Calculated properties

With ωB97M-V//ωB97X-D3(BJ), we obtain for the gas-phase dissociation Pt(CO)3(PMe3)⁺ → Pt(CO)2(PMe3) + CO⁺ (remark: not checked against measurements) a dissociation energy at 0 K of 7.84 eV.
Calculations on a bilayer of GaSe-type Ga2SSe (Se-Ga-Ga-S from the bottom) on ZrS2 in AbC AbbA stacking (sites lettered from the bottom, anions in capitals, strained to a common lattice) with HSE06 on r2SCAN+rVV10 geometries (remark: not checked against measurements) yield a valence band maximum relative to the vacuum above (at 0.21 of the way from Γ to K) of -6.547 eV, a share of the valence band maximum on layer 1 from the bottom of 9 %, a share of the valence band maximum on layer 2 from the bottom of 91 %, a conduction band minimum relative to the vacuum above (at M) of -5.296 eV, a share of the conduction band minimum on layer 1 from the bottom of 99 % and a share of the conduction band minimum on layer 2 from the bottom of 1 %.
With r2SCAN-D4/SMD//B3LYP-D4 with no outer waters, we obtain for the aqueous conversion of [Ag(C2H3O2)(OH)]⁻ (linear, singlet, ligand bound by 1 carboxyl O) to [Ag(C2H3O2)(OH)(H2O)]⁻ (T-shaped, singlet, ligand bound by 1 carboxyl O) (balanced by liquid water; ligand, in any protonation state: acetate) (remark: not checked against measurements) a standard Gibbs energy change at 25 °C of 22.7 kJ/mol.
With DFT (r2SCAN), we obtain for BP (F-43m) with Si on 3.12% of the P sites (1.3×10²¹ cm⁻³) (periodic array of neutral dopants, at the undoped r2SCAN lattice, no spin-orbit coupling) (remark: not checked against measurements) a number of free holes per dopant of 1.
Calculations on a C atom (bonded to O and Cr; one of 3 alike) of intact adsorbed Cr(CO)6 on Ru(0001) (clean surface) (coverage 0.99 per nm²) with r2SCAN ΔSCF on r2SCAN+rVV10 geometries (remark: not checked against measurements; at best metastable, as a reacted form is lower) yield a core-level C 1s binding-energy shift (relative to C bonded to O and Cr in gaseous Cr(CO)6, after adding the adsorbate-free surface's work function) of -2.43 eV, an initial-state part of the C 1s shift (relative to C bonded to O and Cr in gaseous Cr(CO)6, after adding the adsorbate-free surface's work function) of 0.11 eV and a final-state (screening) part of the C 1s shift (relative to C bonded to O and Cr in gaseous Cr(CO)6, after adding the adsorbate-free surface's work function) of -2.54 eV.
Calculations on V_O near the HfO2/Ge(001) interface (5.7 Å into the amorphous HfO2 from interface 1, the upper (001) face of Ge against HfO2, at a site bonded to 3 Hf) with DFT (r2SCAN) (remark: one site in one model; shallow levels aren't counted; a lower structure may be missing) yield a stable charge across the gap of Ge of 2 e.
With r2SCAN+rVV10, we obtain for a 3-atom Rh cluster on bare InP(110) (lowest form found, including any reaction with the surface) (remark: this method missed its lab check; an atom lies within the surface; it reacts with the surface, and a lower structure may well be missing) a binding energy per atom against isolated adatoms (positive if bound) of 0.73 eV and an energy per atom relative to the bulk metal of 0.25 eV.
Calculations on an O atom (bonded to 1 In, 2 Ga and 1 Zn; 3.65 Å from the defect) at an O vacancy (charge +2; the missing O was bonded to 1 In and 2 Zn; nearest metals Zn at 2.0 Å, In at 2.0 Å, Zn at 2.1 Å, Ga at 3.5 Å and In at 3.7 Å) in amorphous In-Ga-Zn oxide (In:Ga:Zn = 1:2:1) with DFT (r2SCAN) (remark: not checked against measurements; a learned potential made the glass; includes a lasting rearrangement of the glass; without the cell's charged background, about 0.2 eV higher per unit of positive charge; with the core hole its sign may differ) yield an initial-state O 1s binding-energy shift (relative to its element's mean in the defect-free film) of 0.52 eV and an initial-state O 1s binding-energy shift (relative to the same atom without the defect) of -0.07 eV.
Calculations on C on O's site next to Mg on Zr's site in monoclinic ZrO2 in P21/c (charge -1, spin 1/2, on the O site with 3 Zr at a mean 2.09 Å, about C1 symmetry, nucleus: O with 4 Zr at 2.05 to 2.28 Å, 2.59 Å from the atom with the most spin) with DD-PBE0 on HSE06 geometries (remark: this charge is never the stable one) yield an isotropic ¹⁷O hyperfine coupling a of -12.5 MHz, an axial ¹⁷O hyperfine coupling b (A∥ = a + 2b) of -3.08 MHz, a quadrupole coupling eQVzz/h of ¹⁷O of -1.08 MHz and a net spin on the atom (in its Voronoi cell) of 0.021 electrons.
With r2SCAN+rVV10, we obtain for a free-standing ZrO2 slab (parent phase: polar orthorhombic Pca21, orientation: (010), cation layers: 6) (polar axis c, 2×1 cell, bare, doped with 1 Al for Zr and 1 interstitial H per 54 Å² cell, dopants in the middle layers) (remark: not checked against measurements) a mean change on doping in the bond vectors of cation layer 1 (counted from the surface, mean of both faces) of 0.14 Å, a mean change on doping in the bond vectors of cation layer 2 (counted from the surface, mean of both faces) of 0.29 Å and a mean change on doping in the bond vectors of cation layer 3 (counted from the surface, mean of both faces) of 0.42 Å.
With DFT (r2SCAN), we obtain for an O atom (bonded to 1 In and 2 Ga; 2.69 Å from the defect) at interstitial H (charge -1; as a hydroxyl; nearest metals Ga at 2.4 Å, Ga at 2.5 Å, Zn at 2.5 Å, In at 2.7 Å and In at 2.7 Å) in amorphous In-Ga-Zn-O (In:Ga:Zn = 3:2:1) (remark: not checked against measurements; a learned potential made the glass; it may ionize in a larger cell; metals trap two of the electrons, and in HSE06 such forms are almost never as stable as charge +1; without the cell's charged background, about 0.2 eV higher per unit of positive charge; with the core hole its sign may differ) an initial-state O 1s binding-energy shift (relative to its element's mean in the defect-free film) of -0.20 eV and an initial-state O 1s binding-energy shift (relative to the same atom without the defect) of -0.59 eV.
Calculations on a substitutional antimony impurity at the zinc site in cubic zinc sulphide with DFT (r2SCAN) yield a Bader charge of the Sb atom (defect charge +3) of 1.70 e, a Bader charge of the Sb atom (defect charge +2) of 1.42 e, a Bader charge of the Sb atom (defect charge +1) of 1.26 e, a Bader charge of the Sb atom (defect charge 0) of 0.87 e and a Bader charge of the Sb atom (defect charge -1) of 0.55 e.
With r2SCAN+rVV10, we obtain for the reaction O-H* + SiH(NMe2)3 → O-SiH(NMe2)2* + HNMe2 (first ligand exchange) on hydroxylated monoclinic HfO2(001), with 7.6 bridging OH per nm² (1.06 nm² cell) a H-N distance at the transition state (a bond that the reaction forms) of 1.55 Å, a Si-O distance at the transition state (a bond that the reaction forms) of 2.21 Å, a O-H distance at the transition state (a bond that the reaction breaks) of 1.04 Å and a Si-N distance at the transition state (a bond that the reaction breaks) of 1.78 Å.
Calculations on the product complex of the vapor-phase ligand redistribution SiBr4 + In(CH3)3 → SiBr3CH3 + In(CH3)2Br (singlet) with ωB97M-V//ωB97X-D3(BJ) (remark: not checked against measurements) yield an enthalpy at 298 K relative to the separated reactants of -148.3 kJ/mol.
With hybrid DFT (HSE06), we obtain for the NV center in cubic diamond (carbon) (net spin 2 μB at charge -1 and 1 μB at charge -2) a transition level above valence band (-1/-2) of 4.89 eV and a transition level below conduction band (-1/-2) of 0.41 eV.
With rev-vdW-DF2, we obtain for AlCpCl adsorbed on Al-terminated Ni2Al3(10-11) a shortest bond from adsorbate Al to surface Al of 2.62 Å, a shortest bond from adsorbate C to surface Al of 2.06 Å, a shortest bond from adsorbate Cl to surface Al of 2.39 Å, a Al-C bond length within the adsorbate of 1.98 Å, a longest C-C bond length within the adsorbate of 1.56 Å and a Al-Cl bond length within the adsorbate of 2.38 Å.